Simulation summary

When the band of the C-O stretch of CO bonded to Mo (the lower in wavenumber of 2 such; 4 modes per cell) at the reacting site after the step Mo(CO)6 → Mo(CO)5* + CO on α-cristobalite SiO₂(101) slab bearing 4.9 single silanols (≡Si-OH) per square nanometer of surface (cell area 1.6 nm²) is calculated with r2SCAN+rVV10 (remark: such values missed their lab check in r2SCAN+rVV10; the product may have lower forms), the minimum harmonic wavenumber among the band's modes is 1972 1/cm, the upper end of the band's harmonic frequency range is 2053 1/cm, the harmonic vibrational wavenumber for light polarised along the surface normal is 2006 1/cm and the harmonic wavenumber for an electric field parallel to the surface is 1994 1/cm.

We ran r2SCAN+rVV10 on the band of the Si-H stretch of SiH bonded to three Si (2 modes per cell) at the reacting site after the step Si-H* + RuCp2 → Si-Ru(C5H5)* + CpH on H/Si(100)-(2×1) at 1 ML coverage (one H on each dimerized Si) (cell area 1.2 nm²) (remark: the product may have lower forms) and found that its minimum harmonic wavenumber among the band's modes is 2132 1/cm and its upper end of the band's harmonic frequency range is 2139 1/cm.

When the band of the Si-N stretch of NH2 bonded to Si (mixed with the motion of the slab's own bonds; 4 modes per cell) at the reacting site before the step N-H* + MoF6 → N-MoF5* + HF on (0001) surface of β-Si₃N₄ bearing 6.0 NH₂ and 6.0 NH per square nanometer (cell area 1.5 nm²) is calculated with r2SCAN+rVV10 (remark: such values missed their lab check in r2SCAN+rVV10), the minimum harmonic wavenumber among the band's modes is 825 1/cm, the upper end of the band's harmonic frequency range is 847 1/cm, the harmonic vibrational wavenumber for light polarised along the surface normal is 846 1/cm and the harmonic wavenumber for an electric field parallel to the surface is 832 1/cm.